Computed values

| formula | case | method | remark | result |
|---|---|---|---|---|
| H-terminated Ge(110) (one H per top Ge atom) with 8.8 H per nm² replaced by Cl | surface area of 1.36 nm² per cell | r²SCAN+rVV10 | from a provisional projection | mean Cl-Ge ICOHP (added Cl bonded to 1 Ge) -6.53 eV; mean Cl-Ge bond order ICOBI (added Cl bonded to 1 Ge) 0.91 |
| initially bare rutile GeO2(110), after replacing 1.9 O per nm² by 2 Cl each | 1.07 nm² cell | r²SCAN+rVV10 | from a provisional projection; sensitive to the slab's thickness | mean Cl-Ge ICOHP (added Cl bonded to 2 Ge) -4.21 eV; mean Cl-Ge bond order ICOBI (added Cl bonded to 2 Ge) 0.50 |